Computed values

GGA-PBEsol predicts that O₅OsTl₂ (space group P6₃/m) has a formation energy per atom of -0.95 eV per atom. r²SCAN predicts that Al₇KMgNb₈O₄₈Sr₁₅ (space group Cm) has a formation energy per atom of -3.18 eV per atom.